Simulation summary

ZnHgI4 in P-4m2, +2.4% biaxial strain in the (001) plane, other dimensions held / PBE+D3(BJ) / mean nearest-neighbor separation: 2.755 Å / shortest Zn nearest-neighbour distance: 2.671 Å / distance from zinc to the furthest atom in its first coordination sphere: 2.671 Å
Al2Ni in Fm-3m, at the lattice parameters of Al2Cu / PBEsol / mean nearest-neighbor separation: 2.485 Å / mean distance between the nickel site and the 8 closest atoms: 2.485 Å
GaAl2P3 in C222, -3% biaxial strain in the (010) plane, other dimensions held / PBEsol / mean nearest-neighbor separation: 2.316 Å / shortest Al nearest-neighbour distance: 2.318 Å / distance from aluminum to the furthest atom in its first coordination sphere: 2.321 Å
HfNi4Sn in F-43m, +2% (001) biaxial strain, out-of-plane dimension fixed / r2SCAN / mean nearest-neighbor separation: 2.570 Å / shortest Hf nearest-neighbour distance: 2.846 Å / distance from hafnium to the furthest atom in its first coordination sphere: 3.000 Å